First-principles data

formula & space group & system & functional & remark & result & measured \\
\hline
trigonal Fe2Co3Ge & P-3m1 & - & MACE-MPA-0 (machine-learned potential) & without LO-TO splitting & maximum zone-center phonon frequency (no LO-TO splitting) 255 1/cm & - \\
MnIr3 & Pm-3m & - & LDA & - & softest optical mode frequency at q = 0 (negative if unstable) 124.4 1/cm & - \\
YWO4 & Cmmm & - & BEEF-vdW & - & volume per atom 13.4 Å³/atom & - \\
rhombohedral TeSe2 & R-3m & +1% biaxial strain in the (0001) plane & CHGNet 0.3.0+D3(BJ) (machine-learned potential) & doubtful: it relaxed to a cell whose proportions differ from the given one's by over 8% & volume per atom 26.0 Å³/atom & - \\
triclinic Nb2MoO8 & P1 & - & WC & - & calculated band gap E_g 1.94 eV & - \\
ZrRu2Si & Fm-3m & - & vdW-DF-cx & - & volume per atom 14.6 Å³/atom & - \\
monoclinic BaSrBi10 & C2/m & - & PBEsol & - & volume per atom 32.8 Å³/atom & - \\
cubic CrC & Fm-3m & +0.8% biaxial strain in the (110) plane & PBEsol & - & volume per atom 8.3 Å³/atom & - \\
HfPd2Mg & P63/mmc & - & PBEsol & - & softest optical mode frequency at q = 0 (negative if unstable) 69.69 1/cm; ρ_ab (phonon-limited, 300 K) 21.58 uOhm cm; phonon resistivity ρ_ph parallel to c at room temperature 16.48 uOhm cm; electron-phonon mass enhancement parameter λ 0.323; electron mean free path at room temperature 6.995 nm & - \\
tetragonal CaYSe2 & P4/mmm & - & PBEsol & - & (ρλ)_avg over directions 18.25 10⁻¹⁶ Ω m²; basal-plane ρλ 17.72 10⁻¹⁶ Ω m²; ρλ figure of merit for c-axis transport 19.43 10⁻¹⁶ Ω m²; Poisson's ratio (Voigt–Reuss–Hill average) 0.246; longitudinal sound velocity v_l (polycrystalline) 5.027 km/s; isotropic aggregate V_S 2.916 km/s & - \\
antiperovskite La3InO & Pm-3m & at 0.5 GPa & HSE06 & - & calculated band gap E_g 0.00 eV & La3InO (perovskite, Pm-3m) at ambient pressure: band gap = 0 eV (a metal, no gap) \\
tetragonal LaAuGa3 & I4mm & - & LAK & - & ΔE_f -0.68 eV per atom & - \\
triclinic HHgCl3 & P-1 & - & SCAN+rVV10 & - & volume per atom 24.3 Å³/atom & - \\
ZrPdSn & F-43m & -1% biaxial strain in the (111) plane & evGW@r²SCAN & - & calculated lowest direct bandgap 1.671 eV & - \\
ThCr2Si2-type SrCo2Si2 & - & - & r2SCAN & - & ΔE_f -0.47 eV per atom & - \\
CuAu-ordered CuGaS2 & P-4m2 & - & rVV10 & - & calculated lowest direct bandgap 0.208 eV & CuGaS2 (I-42d): band gap = 2.4 eV \\
tetragonal NbTiN & P4/nmm & - & PBEsol & - & softest optical mode frequency at q = 0 (negative if unstable) 136.7 1/cm & - \\
tetragonal AgCuAl2Se4 & I-42m & - & PBEsol+D3(BJ) & - & volume per atom 22.0 Å³/atom & - \\
LaZr2Zn & P4/mmm & - & r2SCAN & - & volume per atom 23.2 Å³/atom & - \\
tetragonal Au2In3Sn & P-4m2 & - & PET-OMat-S (machine-learned potential) & - & ΔE_f -0.22 eV per atom & - \\
tetragonal BaGa4Al3 & P4/mmm & - & PBEsol & - & softest optical mode frequency at q = 0 (negative if unstable) 38.02 1/cm; ρ_ab (phonon-limited, 300 K) 11.64 uOhm cm; phonon resistivity ρ_ph parallel to c at room temperature 60.20 uOhm cm; electron-phonon mass enhancement parameter λ 0.431; electron mean free path at room temperature 10.36 nm & - \\
trigonal TaVMoS6 & P3m1 & - & r²SCAN+D3(BJ) & doubtful; without LO-TO splitting & maximum zone-center phonon frequency (no LO-TO splitting) 459 1/cm & - \\
rhombohedral Ba2RhPd & R3m & +1.5% uniaxial strain along [1-100] & PBEsol & without LO-TO splitting & maximum zone-center phonon frequency (no LO-TO splitting) 216 1/cm & - \\
tetragonal MgAg2SiS4 & P-42m & - & PBEsol & - & orientationally averaged effective hole mass (harmonic average) 1.143 m_0; VRH shear modulus G 18.36 GPa; polycrystalline Young's modulus (Hill) 50.56 GPa; elastic constant C11 84.82 GPa; elastic constant C12 61.48 GPa & - \\